Calculated properties

Formula; Space group; System; Method; Remark; Surface energy [J/m2]
PtTe; R-3m, #166; (10-11) surface plane, slab thickness = 10.1 Å; PBEsol; -; 0.89
Ga3PAs2; P63mc, #186; (10-10) surface plane, slab thickness = 10.2 Å; PBEsol; -; 0.63
PtAg; P-6m2, #187; (11-20) surface plane, slab thickness = 5.6 Å; PET-OMat-S (machine-learned potential); -; 1.44
Ni2PI; Pmn21; (100) surface, 3.5 Å film; r2SCAN+rVV10; doubtful: it includes the strain energy of another functional's geometry; 0.40
GaAl2P3; P3m1; (11-20) surface, 7.7 Å film; PET-OMat-S (machine-learned potential); -; 0.84
Hg; P63/mmc; (11-20) surface, 21.1 Å film; r2SCAN+D3(BJ)-ATM; -; 0.32
Ni3Sn4; C2/m, #12; (001) surface plane, slab thickness = 10.2 Å; LDA; doubtful: it includes the strain energy of another functional's geometry; 1.15
ordered Ge0.5Si0.5O2; I41md, #109; (110) surface plane, slab thickness = 6.5 Å; r2SCAN+rVV10; -; 1.46
ordered Sc0.6Al0.4N; Immm, #71; (010) surface plane, slab thickness = 4.4 Å; r²SCAN; doubtful: it includes the strain energy of another functional's geometry; 1.21
LuNi4P2; P42/mnm; (001) surface, 5.3 Å film; PBEsol; -; 2.17
Y2Al3SnSi; Cm, #8; (010) surface plane, slab thickness = 4.1 Å; PBEsol; -; 1.25
Ti3MoCo2; Fmm2, #42; (110) surface plane, slab thickness = 8.6 Å; PET-OMat-S (machine-learned potential); -; 2.23
InAlPSb; P3m1, #156; (11-20) surface plane, slab thickness = 4.3 Å; WC; doubtful: it includes the strain energy of another functional's geometry; 0.36
CoFe3; P4/mmm, #123; (110) surface plane, slab thickness = 7.9 Å; PW91; doubtful: it includes the strain energy of another functional's geometry; 2.59
TaNbAsP; Imm2; (010) surface, 3.4 Å film; PBE; doubtful: it includes the strain energy of another functional's geometry; 1.80
ordered W0.5Mo0.5; Cmmm, #65; (010) surface plane, slab thickness = 8.9 Å; PBEsol; -; 3.31
ordered Hf0.5Zr0.5O2; I41/a, #88; (110) surface plane, slab thickness = 7.1 Å; vdW-DF-cx; doubtful: it includes the strain energy of another functional's geometry; 1.45
CdZn4Te5; I-4m2; (100) surface, 4.4 Å film; PBE; -; 0.18
ilmenite-type LiNbO3; R-3, #148; (11-20) surface plane, slab thickness = 10.4 Å; PBE; doubtful: it includes the strain energy of another functional's geometry; 0.80
ordered WGe0.5Si1.5; Amm2, #38; (010) surface plane, slab thickness = 6.9 Å; PET-OMAD-S (machine-learned potential); -; 2.12
SrAlGe; P-6m2, #187; (11-20) surface plane, slab thickness = 8.7 Å; PBE; -; 0.78
Li2Pt; P6/mmm, #191; (11-20) surface plane, slab thickness = 6.3 Å; PBE; doubtful: it includes the strain energy of another functional's geometry; 0.95
ordered Ga0.5Al0.5N; P4/mmm, #123; (110) surface plane, slab thickness = 6.2 Å; LDA; doubtful: it includes the strain energy of another functional's geometry; 1.57
zinc-blende AlP; F-43m, #216; (110) surface plane, slab thickness = 3.9 Å; LDA; -; 0.89